Simulation summary

amorphous InGaZnO4 generated with a cooling rate of 270 K/ps, Zn atom (neighbours O at 1.89, 2.06, 2.17 and 2.19 Å; nearest metal Zn at 2.96 Å; 4.45 Å from the defect) at an O vacancy (charge +1; the missing O was bonded to 3 In and 1 Ga; nearest metals In at 1.5 Å, In at 2.1 Å, In at 2.4 Å, Ga at 2.8 Å and In at 3.6 Å) / HSE06 on r2SCAN geometries (remark: not checked against measurements; a learned potential made the glass; the isotropic part lacks core polarization; this form is never the stable one in HSE06) / ⁶⁷Zn isotropic hf coupling 16.7 MHz / principal ⁶⁷Zn HFCC (smallest in magnitude) 16.1 MHz / intermediate-magnitude principal component of the zinc-67 hyperfine interaction 16.4 MHz / zinc-67 principal hyperfine parameter A of largest magnitude 17.7 MHz
amorphous GaZnO_x (Ga/Zn = 1/5), Zn atom (neighbours O at 1.95, 1.96, 1.98 and 2.00 Å; nearest metal Zn at 2.75 Å; 4.33 Å from the defect) at an O vacancy (charge +1; the missing O was bonded to 1 Ga and 3 Zn; nearest metals Ga at 1.7 Å, Zn at 1.8 Å, Zn at 2.8 Å, Zn at 2.8 Å and Zn at 3.1 Å) / r2SCAN (remark: not checked against measurements; a learned potential made the glass; the isotropic part lacks core polarization; this form is never the stable one in HSE06) / ⁶⁷Zn isotropic hf coupling 12.1 MHz / principal ⁶⁷Zn HFCC (smallest in magnitude) 10.9 MHz / intermediate-magnitude principal component of the zinc-67 hyperfine interaction 11.4 MHz / zinc-67 principal hyperfine parameter A of largest magnitude 14.1 MHz